Computed values

crystal, symmetry, case, functional, remark, result, expt.
YAu2Ga3, P6/mmm, -, PET-MAD-S 1.6 (machine-learned potential), -, formation energy per atom -0.47 eV atom⁻¹, -
InGa3TeSeS2, Cm, -, HSE06+D3(BJ), -, electron band mass 0.19 m₀, -
Ag2CdSiSSe3, Cm, (001) plane strained biaxially by +1%, r2SCAN, -, calculated minimum direct band gap 0.969 eV, -
Ga3BP4, R3m, uniaxially strained by -2% along [0001], PBEsol, doubtful, static dielectric constant 12.1, -
HfTaW2Mo4, P4/mmm, -, AM05, -, formation energy per atom -0.10 eV atom⁻¹, -
Sc2S2O6ClF, Pm, -, SevenNet-l3i5+D3(BJ) (machine-learned potential), -, "Hill shear modulus 18.11 GPa; E_VRH 46.89 GPa; VRH Poisson's ratio 0.294; isotropic aggregate VP 4.835 km/s; speed of sound (shear waves, polycrystal) 2.611 km/s; ΘD (elastic) 345.4 K", -
In5AlP4Sb2, P3m1, uniaxially strained by +1.5% along [1-100], r2SCAN, -, lattice constant a 4.313 Å; c 21.03 Å; ρ 4.797 g/cc; average nearest-neighbor distance 2.572 Å; shortest Al–neighbor distance in the first coordination shell 2.362 Å; distance from Al to its farthest first-shell neighbor 2.577 Å, -
Mg4GaSn, P4/mmm, -, MS-B86bl, -, formation energy per atom -0.12 eV atom⁻¹, -
moganite (SiO2), C2/c, +3% biaxial strain in the (100) plane, r²SCAN+rVV10, -, energy difference ΔE with respect to the unstrained lattice 4.410 meV per atom; mean in-plane stress (negative in compression) 1.841 GPa, -
Sn2GeSiO8, Imm2, -, PBEsol, -, "lowest q = 0 optical phonon frequency ν_opt (minus sign if imaginary) 125.2 cm⁻¹; relative permittivity εr (electronic contribution, averaged over directions) 4.360; isotropically averaged refractive index n(λ → ∞) 2.088", -
Rh5Zn, Cmmm, -, r2SCAN, -, N(E) within ~0.2 eV of EF 1.254 states/eV per atom, -
NbPtIn, F-43m, -, r2SCAN, -, calculated minimum direct band gap 0.707 eV, -
YGaH6, R-3m, +2% biaxial strain in the (0001) plane, LDA, -, N(E) within ~0.2 eV of EF 0.101 states/eV per atom, -
ZnInAlSe3Te, P1, -, PBEsol, -, formation energy per atom -0.59 eV atom⁻¹, -
Bi4As2SeS3, Cm, -, PBEsol, -, "speed of sound (shear waves, polycrystal) 1.692 km/s; ΘD (elastic) 190.8 K", -
TiSHI, R3m, -, PBEsol+DMFT, -, largest screened d-shell local moment in the paramagnetic phase 0.054 Bohr magnetons; maximum instantaneous local moment of a d shell 1.524 Bohr magnetons, -
Cd2Ge2P3As, C2, -, WC, -, mean atomic volume 22.9 Å3/atom, -
Sr2AuAs, R-3m, -, PET-MAD-S 1.6 (machine-learned potential), without LO-TO splitting, highest optical phonon frequency at Γ 153 cm⁻¹, -
BaMg2N2, P-3m1, -, HSE06, -, calculated energy band gap 1.95 eV, -
HfTi2C3, P3m1, -, PBEsol, -, calculated minimum direct band gap 0.288 eV, -
Ga2Al3As5, R3m, -, r²SCAN0, -, calculated energy band gap 2.85 eV, -
B2 VRu, -, -, optB86b-vdW+SOC, -, N(E) within ~0.2 eV of EF 1.679 states/eV per atom, -
BaSrO4, Cmmm, +0.5% biaxial strain in the (100) plane, r2SCAN, without LO-TO splitting, highest optical phonon frequency at Γ 923 cm⁻¹, -
rocksalt cadmium selenide, -, (110) plane strained biaxially by +2.4%, PBEsol, without LO-TO splitting, highest optical phonon frequency at Γ 102 cm⁻¹, "unstrained CdSe (phase not stated): zone-centre TO phonon = 20.9 meV, or 169 cm⁻¹ (mode labelled Gamma15)"
ZnIr2Sn2, P-3m1, using the MgIr2Sn2 cell parameters, vdW-DF2, -, N(E) within ~0.2 eV of EF 0.569 states/eV per atom, -
Ti7Au, P4/mmm, -, HSE06, doubtful: it includes the strain energy of another functional's geometry, formation energy per atom -0.06 eV atom⁻¹, -
HfNbV4, F-43m, -, HSE06, -, mean atomic volume 15.3 Å3/atom, -
stannite Cu2HgSiTe4, -, -, PBEsol, -, Hill shear modulus 22.64 GPa; E_VRH 59.88 GPa; elastic constant C11 75.99 GPa; elastic constant C12 46.17 GPa; elastic constant C13 47.21 GPa; elastic constant C33 72.46 GPa, -
Li2SrOsO6, Fm-3m, -, DD-RSH-CAM, -, calculated energy band gap 2.50 eV, -
Mg2Zn3S3Te2, R3m, -, HSE06, doubtful: it includes the strain energy of another functional's geometry, formation energy per atom -0.95 eV atom⁻¹, -
InSbCl6, P312, -, HSE06+D3, -, calculated minimum direct band gap 4.060 eV, -
Ba2SnNbO6, Fm-3m, on the lattice of Ba2SnBiO6, OFR2, -, N(E) within ~0.2 eV of EF 0.181 states/eV per atom, -